Calculated properties

La2RuPd(1 1 0) surface (space group Fm-3m, no. 225), film 5.0 angstroms in thickness by optB88-vdW -> electronic density of states near the Fermi level (within about 0.2 eV) 0.745 states/eV per atom
TiRuIrAl, (110)-oriented film, t ≈ 11 Å, outermost Al atoms replaced with In by r²SCAN -> electronic density of states near the Fermi level (within about 0.2 eV) 0.496 states/eV per atom
Ba3LaO4 (space group C2/m), (010) surface, 9.4 Å film by r2SCAN+D3(BJ)-ATM -> electronic density of states near the Fermi level (within about 0.2 eV) 0.337 states/eV per atom
Pd4Cu5 (space group I4/mmm), (110) surface, 11.3 Å film by SOGGA -> electronic density of states near the Fermi level (within about 0.2 eV) 0.660 states/eV per atom
Mn2CrCGe(1 0 0) surface (space group I4/mcm, no. 140), film 10.4 angstroms in thickness by r²SCAN -> electronic density of states near the Fermi level (within about 0.2 eV) 0.510 states/eV per atom, degree of spin polarisation around EF -16.21 %, maximum local spin moment 3.325 μ_B
Hf2NbVN4 (space group Cm, no. 8) by optPBE-vdW -> electronic density of states near the Fermi level (within about 0.2 eV) 0.251 states/eV per atom
Ti5Mo(1 1 0) surface (space group P-1, no. 2), film 5.3 angstroms in thickness by GGA-PBEsol -> electronic density of states near the Fermi level (within about 0.2 eV) 1.384 states/eV per atom
BaPdGa(0 0 1) surface (space group P213, no. 198), film 10.2 angstroms in thickness by LDA -> electronic density of states near the Fermi level (within about 0.2 eV) 0.561 states/eV per atom